HISS run on near-interface O vacancy complexed with 2 H atoms at a-HfO2/monolayer WS2, d_int = 1.1 Å (in a-HfO2, from interface #1) (remark: one site in one model; the defect moves or rebonds away from this site; a lower structure may be missing; not checked against measurements) finished: binding energy of 2 H relative to free atoms (positive = bound), in charge state +2 before and after = 4.49 eV, binding energy (positive if bound) relative to 2 free H atoms (Fermi level at the CBM of monolayer WS2) = 4.49 eV